With r2SCAN-D4/SMD//B3LYP-D4, we obtain for the aqueous Si-N bond-breaking etch reaction between two HF molecules and the Si(NHSiH<sub>3</sub>)<sub>2</sub>(NH<sub>2</sub>)-NHSiH<sub>3</sub> cluster model of SiN_x (associative reaction path, 1 M etchant as a preformed complex, 3 added explicit waters) (remark: this method missed its lab check) a ΔG<sub>RC</sub> relative to isolated reactants (T = 25 °C) of -18.9 kJ mol⁻¹, a Gibbs free energy of the first transition state (Si-F bond formation and H transfer) relative to the separated reactants at 25 °C of 11.2 kJ mol⁻¹, a free energy of intermediate 1 (adduct) at 25 °C with respect to the separated reactants of -47.0 kJ mol⁻¹, a free energy at 25 °C of the second activated complex (2 hydrogen transfers) relative to the sum of the individual reactant free energies of -41.4 kJ mol⁻¹, a Gibbs free energy of the second intermediate (adduct) relative to the separated reactants at 25 °C of -50.5 kJ mol⁻¹ and a ΔG(TS3, Si–N cleavage) vs. separated reactants at 25 °C of -14.6 kJ mol⁻¹.
With ωB97M-V/C-PCM//B3LYP-D4, we obtain for Si-Si bond cleavage in Si(OH)<sub>3</sub>-SiH<sub>2</sub>F (a cluster model of silicon) by HF in aqueous solution (3 additional explicit water molecules, 1 M etchant, associative mechanism) (remark: this method missed its lab check) a ΔG<sub>RC</sub> relative to isolated reactants (T = 25 °C) of 22.0 kJ mol⁻¹, a Gibbs free energy of the first transition state (Si-F bond formation and 2 H transfers) relative to the separated reactants at 25 °C of 53.2 kJ mol⁻¹, a free energy of intermediate 1 (adduct) at 25 °C with respect to the separated reactants of 32.9 kJ mol⁻¹, a G(TS2) − G(separated reactants) for the Si–Si bond-breaking step at 25 °C of 85.1 kJ mol⁻¹, a ΔG(IM2) relative to isolated reactants (bond cleaved, new group on central atom, T = 25 °C) of 59.1 kJ mol⁻¹ and a Gibbs energy ΔG of transition state 3 (involving 3 hydrogen transfers) at 25 °C referenced to the reactants at infinite separation of 60.2 kJ mol⁻¹.
With r2SCAN-D4/SMD//B3LYP-D4, we obtain for F⁻-mediated splitting of Si(GeH<sub>3</sub>)(OH)<sub>2</sub>-GeH<sub>3</sub> (SiGe model cluster) at its Si–Ge bond under aqueous conditions (6 additional explicit water molecules, 1 M etchant, associative mechanism) (remark: this method missed its lab check) a ΔG<sub>RC</sub> relative to isolated reactants (T = 25 °C) of -3.2 kJ mol⁻¹, an activation free energy from the separated reactants to the first transition state (Si–F bond formation) at 25 °C of 26.5 kJ mol⁻¹, a free energy of intermediate 1 (adduct) at 25 °C with respect to the separated reactants of 11.1 kJ mol⁻¹, a Gibbs free energy change ΔG on going from the separated reactants to the second TS (Si–Ge scission) at 25 °C of 22.2 kJ mol⁻¹, a ΔG(IM2) relative to isolated reactants (bond cleaved, new group on central atom, T = 25 °C) of -2.4 kJ mol⁻¹ and a relative Gibbs energy of the third transition state (hydrogen transfer, 25 °C, separated reactants = 0) of -6.7 kJ mol⁻¹.
Calculations on Ta-O bond breaking by HF<sub>2</sub>⁻(aq) in Ta<sub>2</sub>O<sub>5</sub> modeled as a TaO(OH)<sub>2</sub>-OTaO(OH)<sub>2</sub> cluster (6 additional explicit water molecules, 1 M etchant, pathway in which the metal first binds the incoming group) with PBE0-D3(BJ)/SMD//B3LYP-D4 (remark: this method missed its lab check; includes the metal's uptake of water; the metal may hold too few waters; forms with a further bridge, which can be much lower, were left out) yield a ΔG<sub>RC</sub> relative to isolated reactants (T = 25 °C) of -90.1 kJ mol⁻¹, an activation free energy from the separated reactants to the first transition state (Ta–F bond formation) at 25 °C of -55.5 kJ mol⁻¹, a ΔG(INT1) at 25 °C relative to separated reactants (scissile bond intact, incoming non-water ligand coordinated to the metal) of -106.1 kJ mol⁻¹, a G<sub>rel</sub> of TS2 (Ta–F forming, 2 × H transfer, 25 °C, zero at isolated reactants) of -75.5 kJ mol⁻¹, a Gibbs energy of the 2nd intermediate with respect to the infinitely separated reactants at 25 °C (bond retained, new group other than water coordinated to the metal) of -138.8 kJ mol⁻¹ and a relative Gibbs energy of the third transition state (hydrogen transfer, 25 °C, separated reactants = 0) of -102.2 kJ mol⁻¹.
Calculations on Si–Si bond oxidation by H<sub>2</sub>O<sub>2</sub> in the presence of HCl in water (SiF<sub>3</sub>-SiH<sub>3</sub> cluster model of Si) (3 additional explicit water molecules, 1 M preassociated etchant, stepwise oxidation) with r2SCAN-D4/SMD//B3LYP-D4 (remark: this method missed its lab check) yield a ΔG<sub>RC</sub> relative to isolated reactants (T = 25 °C) of 22.6 kJ mol⁻¹, a ΔG<sub>IM</sub> relative to the sum of the isolated reactants (adduct intermediate, T = 25 °C) of 36.9 kJ mol⁻¹, a ΔG<sub>rel</sub>(TS2) vs. separated reactants, 2 Si-O bonds made, Si-Si and O-O broken, 25 °C of 29.0 kJ mol⁻¹ and a G<sub>rel</sub> of the product complex (25 °C, reference: infinitely separated reactants) of -512.8 kJ mol⁻¹.
Calculations on aqueous-phase silicon–nitrogen bond hydrolysis assisted by NH<sub>3</sub> in silicon nitride modeled as the Si(NHSiH<sub>3</sub>)F<sub>2</sub>-NHSiH<sub>3</sub> cluster (3 additional explicit water molecules, 1 M etchant, associative mechanism) with PBE0-D3(BJ)/SMD//B3LYP-D4 (remark: this method missed its lab check) yield a ΔG<sub>RC</sub> relative to isolated reactants (T = 25 °C) of 25.5 kJ mol⁻¹, a Gibbs free energy of the first transition state (Si-O bond formation and H transfer) relative to the separated reactants at 25 °C of 41.7 kJ mol⁻¹, a free energy of intermediate 1 (adduct) at 25 °C with respect to the separated reactants of -16.3 kJ mol⁻¹, a ΔG of TS2 vs. separated reactants (H transfer, 25 °C) of 5.5 kJ mol⁻¹, a Gibbs free energy of the second intermediate (adduct) relative to the separated reactants at 25 °C of 0.0 kJ mol⁻¹ and a relative free energy ΔG of the adduct INT3 at 25 °C with the separated reactants as reference of 16.1 kJ mol⁻¹.